Calculated properties

1. amorphous SiO₂ surface carrying 4.1 × 10¹⁴ OH/cm², band of the C-H stretch of CH2 bonded to C and N (mixed with the antisymmetric C-H stretch of CH2 bonded to two C; the highest in wavenumber of 3 such; 2 modes per cell) at the reacting site after the step O-H* + SiMe3(NC4H8) → O-SiMe2(NC4H8)* + CH4, 1.5 nm² cell: r2SCAN+rVV10 (remark: one small patch, and a learned potential made the glass; the product may have lower forms) mean length of the bonds involved in the stretch 1.093 angstrom, longitudinal Cartesian force constant between the bonded atoms 29.7 eV/Å², weight of the assigned motion in the band 73 %
2. amorphous InGaZnO₄ surface carrying 6.9 × 10¹⁴ OH/cm², band of the C-H stretch of CH bonded to two C and O (one mode per cell) at the reacting site after the step O-AlMe(OiPr)* + H2O → O-Al(OH)(OiPr)* + CH4 (earlier: AlMe2(OiPr) monomer binds at O-H and loses Me as CH4), 1.2 nm² cell: rev-vdW-DF2 (remark: one small patch, and a learned potential made the glass; the product may have lower forms) mean length of the bonds involved in the stretch 1.105 angstrom
3. bare β-Si3N4(0001), band of the antisymmetric C-H stretch of CH3 bonded to Si (the higher in wavenumber of 2 such; 2 modes per cell) at the reacting site after the step SiMe3(NMe2) → SiMe3* + NMe2*, 1.5 nm² cell: r2SCAN+rVV10 (remark: the product may have lower forms) mean length of the bonds involved in the stretch 1.084 angstrom, longitudinal Cartesian force constant between the bonded atoms 32.0 eV/Å²
4. OH-covered monoclinic HfO₂(1̄11) (2.3 terminal OH nm⁻², 2.3 bridging OH nm⁻²), band of the antisymmetric Ga-C stretch of CH2 bonded to C and Ga (one mode per cell) at the reacting site after the step O-H* + GaEt3 → O-GaEt2* + C2H6, 1.3 nm² cell: rev-vdW-DF2 (remark: the product may have lower forms) mean length of the bonds involved in the stretch 1.985 angstrom
5. hydroxylated α-Al2O3(0001), with 15.3 bridging OH per nm², band of the antisymmetric Hf-O stretch of O bonded to two Al and Hf (mixed with the bend of OH bonded to two Al; skeletal bend at Al bonded to six O; the lower in wavenumber of 2 such; one mode per cell) at the reacting site after the step O-H* + (O)2HfCl2* → (O)3HfCl* + HCl (earlier: HfCl4 binds at O-H and loses Cl as HCl, then the grafted group loses Cl as HCl to another O-H), 1.4 nm² cell: r2SCAN+rVV10 (remark: the product may have lower forms) mean length of the bonds involved in the stretch 1.923 angstrom, longitudinal Cartesian force constant between the bonded atoms 22.9 eV/Å²
6. (0001) face of 4H-SiC with each surface silicon capped by a single OH group, band of the antisymmetric Hf-N stretch of N bonded to two C and Hf (mixed with the skeletal bend at N bonded to two C and Hf; rock of CH3 bonded to N; one mode per cell) at the reacting site after the step O-H* + Hf(NMe2)4 → O-Hf(NMe2)3* + HNMe2, 1.0 nm² cell: r2SCAN+rVV10 (remark: an idealized termination; the product may have lower forms) mean length of the bonds involved in the stretch 2.070 angstrom, longitudinal Cartesian force constant between the bonded atoms 14.0 eV/Å²
7. pristine W(110) slab, band of the C-C stretch of CH3 bonded to C (mixed with the C-C stretch of C bonded to three C and Ru; the lower in wavenumber of 2 such; one mode per cell) at the reacting site after the step Ru(dmbd)(CO)3 → Ru(dmbd)(CO)2* + CO* (dmbd = 2,3-dimethylbutadiene), 1.1 nm² cell: GGA-PBEsol (remark: the product may have lower forms) mean length of the bonds involved in the stretch 1.494 angstrom
8. (110)-oriented silicon with hydrogen surface termination outside the reaction site, band of the Si-H stretch of SiH bonded to three Si (4 modes per cell) beside the reacting site before the step GeCl4(g) → GeCl3* + Cl* (at two bonded surface atoms (bare Si and bare Si)), 1.3 nm² cell: rev-vdW-DF2 mean length of the bonds involved in the stretch 1.508 angstrom
9. pristine Rh(111) slab, band of the symmetric Rh-Al stretch of Al bonded to two C and three Rh (mixed with the motion of the slab's own bonds; one mode per cell) at the reacting site after the step AlMe3 → AlMe2* + Me*, 1.0 nm² cell: r2SCAN+rVV10 (remark: the product may have lower forms) mean length of the bonds involved in the stretch 2.435 angstrom, longitudinal Cartesian force constant between the bonded atoms 5.3 eV/Å², weight of the assigned motion in the band 53 %
10. GaN(0001), with three Cl for every four top Ga atoms, band of the Ga-Cl stretch of Cl bonded to Ga (3 modes per cell), 1.0 nm² cell: rev-vdW-DF2 (remark: the slab has an unscreened polarization field) mean length of the bonds involved in the stretch 2.187 angstrom
11. bare Mo(110), band of the antisymmetric C-H stretch of CH3 bonded to three Mo (the higher in wavenumber of 2 such; one mode per cell) at the reacting site after the step AlMe3 → AlMe2* + Me*, 1.1 nm² cell: GGA-PBEsol (remark: the product may have lower forms) mean length of the bonds involved in the stretch 1.130 angstrom
12. pristine Ru(0001) slab, band of the C-C stretch of CH bonded to two C and Ru (mixed with the bend of CH bonded to two C and Ru; the highest in wavenumber of 3 such; 2 modes per cell) at the reacting site before the step C5H5* → C5H4* + H* (earlier: Cp is adsorbed alone), 1.0 nm² cell: GGA-PBEsol mean length of the bonds involved in the stretch 1.460 angstrom
13. pristine Cu(111) slab, band of the C-H stretch of CH bonded to two C and Ru (5 modes per cell) at the reacting site after the step RuCp2 → Ru(C5H5)* + C5H5*, 0.9 nm² cell: GGA-PBEsol (remark: the product may have lower forms) mean length of the bonds involved in the stretch 1.091 angstrom